Computed values

Pb₃Se₂S in Pnma; r2SCAN+rVV10; bulk modulus B0: 56 GPa
CsMgBi in P4/nmm; HSE06; calculated minimum direct energy gap: 1.10 eV
Ti2GeO6 in I41/amd; r²SCAN; density: 4.38 g/cc; signed distance to the hull of all other phases (positive above): 42 meV atom⁻¹; cohesive energy per atom: 6.15 eV per atom
Ca2Cu2Al in Immm, (211) surface; r²SCAN; γ_surf: 0.9 J/m²
GeC11F24 in Pc, no spin; rev-vdW-DF2; density: 2.19 g/cc
Sr₁₄Ni₇O₂₇ in Immm; r2SCAN+U; ΔEf: -2.2 eV per atom
LiLaCdTeO₆ in Pc; HSEsol; calculated minimum direct energy gap: 4.63 eV; calculated band gap in the presence of spin-orbit coupling: 4.47 eV; density: 6.72 g/cc; signed distance to the hull of all other phases (positive above): 37 meV atom⁻¹
SiAs₄Se₈ in F4̄3m, (210)-oriented surface; r2SCAN+rVV10 (remark: perhaps lowered by a distortion); γ_surf: 0.3 J/m²
Mn₅Ga₁₂ in Amm2; r²SCAN; density: 6.68 g/cc; signed distance to the hull of all other phases (positive above): 104 meV atom⁻¹; cohesive energy per atom: 3.02 eV per atom; DOS at EF: 0.31 per eV per atom
K₇Cu₅Au₂₄ in Immm; r²SCAN; average volume per atom: 21 Å^3/atom
AlAs2O6 in P63; a fit to the RPA's screening (on r2SCAN's bands); inverse screening length: 1.38 Å⁻¹
Lu₂HfO₄Se in R3̄m; r²SCAN; shear modulus: 83 GPa; Young's modulus: 213 GPa
K₅In₄Br₉ in I4/mmm; r2SCAN+rVV10; average volume per atom: 35 Å^3/atom
Nb₂PdS₄ in R3̄m; r2SCAN+rVV10 (remark: the magnetic order is undecided); magnetization M: 0.0 μ_B/atom
Ba₃SrGe₂ in Pmc2₁, (010)-oriented surface; r²SCAN (remark: on (010), with the saddle 0.09 eV below the gas); r2SCAN NH₃(g) dissociative chemisorption barrier: 0.00 eV
SrPbHfGeO₆ in F4̄3m; r2SCAN, without spin-orbit coupling, over all directions; electron band mass: 0.39 m_e